BiZn<sub>2</sub>Sr<sub>5</sub> (I4/mcm) by DFT (r2SCAN) => log moment slope with log volume 0.02, hydrostatic bulk modulus 24.6 GPa
AlIr<sub>2</sub>Co<sub>2</sub>Mn<sub>2</sub>Si (P-4m2) by DFT (r2SCAN) => log moment slope with log volume 0.47, hydrostatic bulk modulus 223 GPa
Ba2MgPtO6 (Fm-3m) by DFT (r2SCAN) => log moment slope with log volume 0.05, hydrostatic bulk modulus 131 GPa
CaSrBa (Fmm2) by DFT (r2SCAN) => log moment slope with log volume 0.09, hydrostatic bulk modulus 11.5 GPa
MnSO<sub>3</sub> (R-3) by r2SCAN+U => log moment slope with log volume 0.07, hydrostatic bulk modulus 68.2 GPa
CuPt<sub>2</sub>Ni (R-3m) by DFT (r2SCAN) => log moment slope with log volume 0.83, hydrostatic bulk modulus 218 GPa
FeSmC<sub>2</sub> (Amm2) by DFT (r2SCAN) (remark: 4f moments left out) => log moment slope with log volume 1.31, hydrostatic bulk modulus 143 GPa
B2 ZnDy by DFT (r2SCAN) (remark: 4f moments left out) => log moment slope with log volume -20.2, hydrostatic bulk modulus 65.0 GPa
Sr2La3Co4FeO15 (R3m) by r2SCAN+U => log moment slope with log volume 0.81, hydrostatic bulk modulus 177 GPa
V2Mo3Cr2 (C2/m) by DFT (r2SCAN) => log moment slope with log volume 4.04, hydrostatic bulk modulus 174 GPa
Sc3CuAl (Cmcm) by DFT (r2SCAN) => log moment slope with log volume -0.75, hydrostatic bulk modulus 75.5 GPa
Gd2CoAl4Ge2 (I4/mmm) by DFT (r2SCAN) => log moment slope with log volume 0.02, hydrostatic bulk modulus 96.2 GPa
V<sub>3</sub>Bi<sub>2</sub>S<sub>6</sub> (P6<sub>3</sub>/mcm) by DFT (r2SCAN) => log moment slope with log volume 5.56, hydrostatic bulk modulus 55.8 GPa
Sr<sub>4</sub>P (Fdd2) by r2SCAN+rVV10 => log moment slope with log volume -0.69, hydrostatic bulk modulus 18.6 GPa
Cd<sub>3</sub>Gd (P6<sub>3</sub>/mmc) by DFT (r2SCAN) => log moment slope with log volume 0.04, hydrostatic bulk modulus 60.7 GPa
BiVTi<sub>6</sub> (Amm2) by DFT (r2SCAN) => log moment slope with log volume 1.83, hydrostatic bulk modulus 102 GPa
CrYGeO<sub>5</sub> (Pbam) by r2SCAN+U => log moment slope with log volume 0.15, hydrostatic bulk modulus 184 GPa
Sc2FeRh (P4/mmm) by DFT (r2SCAN) => log moment slope with log volume 1.06, hydrostatic bulk modulus 100 GPa
AlZn<sub>2</sub>Ni<sub>9</sub> (P4/mmm) by DFT (r2SCAN) => log moment slope with log volume 0.96, hydrostatic bulk modulus 196 GPa
AlFe<sub>5</sub> (P4/mmm) by DFT (r2SCAN) => log moment slope with log volume 0.66, hydrostatic bulk modulus 157 GPa
Nb5CrMn4 (P4/mmm) by DFT (r2SCAN) => log moment slope with log volume 8.67, hydrostatic bulk modulus 217 GPa
Sc6C3Se2 (C2/m) by DFT (r2SCAN) => log moment slope with log volume 1.69, hydrostatic bulk modulus 101 GPa
Ni<sub>5</sub>Sr (P6/mmm) by DFT (r2SCAN) => log moment slope with log volume 0.72, hydrostatic bulk modulus 126 GPa
FeAgLaCaO<sub>6</sub> (Pc) by r2SCAN+U => log moment slope with log volume 0.12, hydrostatic bulk modulus 87.4 GPa